Compound; Symmetry; Method; Calculated band-gap energy [eV]
MgAgSn; P6_3/mmc; r2SCAN+SOC; 0.00
MgZn2STe2; Imm2; hybrid DFT (HSE06); 2.07